CuS$_2$Br$_6$ [P$\bar{1}$], (0 1 0) face | r²SCAN+rVV10 | surface energy σ 0.2 J/m2
V3Mn4Al [Pmmm], (001) surface | r²SCAN+rVV10 | surface energy σ 2.2 J/m2
Sc$_4$Ni$_3$Ga [Im$\bar{3}$m], (2 1 1) face, no spin | r²SCAN | surface energy σ 1.5 J/m2
SrO$_3$ [Aea2], (0 1 0) face | r²SCAN | surface energy σ 0.6 J/m2
CuInTeS [Cc], (2 0 $\bar{1}$) face | r²SCAN | surface energy σ 0.4 J/m2
Ga3SiCN3 [Pm], (010) surface | r²SCAN | surface energy σ 2.2 J/m2
columbite-type calcium metaniobate, (1 1 0) face | GGA-PBEsol | surface energy σ 0.9 J/m2
BaZn$_3$Al$_2$ [Cmcm], (0 0 1) face | r²SCAN+rVV10 | surface energy σ 0.9 J/m2